Computed values

Within MACE-MPA-0 (machine-learned potential), Ga2GeSiO7 (Cm) is found to have a lowest ω_opt(Γ) (< 0 if imaginary) of -34.21 cm⁻¹.
Within GGA-PBEsol, TaMoIr3Co3 (Amm2) (+1.5% biaxial strain in the (010) plane) is found to have a largest Co–ligand distance in the first coordination shell of 2.811 Å and an out-of-plane strain ε⊥ for the (010) orientation of -0.984 %.
L12 MgAg3 (+0.5% biaxial strain in the (001) plane) was studied in GGA-PBEsol, where its electronic density of states near the Fermi level (within about 0.2 eV) equals 0.285 states/eV per atom, its avg. Fermi velocity vF equals 12.56 10⁵ m/s, its strain energy equals 0.374 meV atom⁻¹ and its mean biaxial stress (tension positive) equals 0.620 GPa.
ScAl2N3 (P3m1) was studied in r²SCANh, where its calculated energy band gap equals 4.11 eV.
MoB (I41/amd) (+2% biaxial strain in the (100) plane) was studied in r2SCAN meta-GGA, where its c equals 17.32 Å, its mass density equals 8.357 g/cm^3, its mean NN distance equals 2.103 Å, its shortest B–neighbor distance in the first coordination shell equals 1.857 Å, its largest B–ligand distance in the first coordination shell equals 1.900 Å and its out-of-plane strain ε⊥ for the (100) orientation equals -1.228 %. Experimentally, unstrained MoB (tetragonal, I41/amd) has a = 3.11, c = 16.95 Å. Experimentally, unstrained MoB (α, I41/amd) has a density of 8.8 g/cm³.
Within GGA-PBEsol, PtNiGe (Pmn21) is found to have an electronic density of states near the Fermi level (within about 0.4 eV) of 0.261 states/eV per atom.
Within GGA-PBE, 15R-ZnS (-1.2% uniaxial strain along [11-20]) is found to have a harmonic average of the effective mass of holes over crystal directions of 0.455 m_e, a strain energy of 0.708 meV atom⁻¹ and a uniaxial stress (tension positive) of -1.062 GPa. Measurements on unstrained ZnS (phase not stated) find a hole mass of 0.58 m_e (300 K, zincblende and wurtzite not distinguished).
WMo3S8 (P-6m2) was studied in GFN1-xTB (tight binding) (remark: doubtful: it relaxed to a cell whose proportions differ from the given one's by over 8%), where its calculated energy band gap equals 0.68 eV.
MgSiN2 (R3m) (+3% biaxial strain in the (0001) plane, other dimensions held) was studied in SevenNet-0 (machine-learned potential), where its lowest ω_opt(Γ) (< 0 if imaginary) equals 213.3 cm⁻¹.
Within GFN1-xTB (tight binding), Ge3C (P3m1) (-1.6% biaxial strain in the (0001) plane) is found to have an atomic volume of 18.1 Å3/atom.
Within GGA-PBEsol, InBSb2 (P3m1) (at 3 GPa) is found to have an electronic density of states near the Fermi level (within about 0.2 eV) of 0.276 states/eV per atom and an avg. Fermi velocity vF of 5.465 10⁵ m/s.
GeBi3SbTe7 (P3m1) was studied in rev-vdW-DF2, where its calculated Eg (direct) equals 0.327 eV.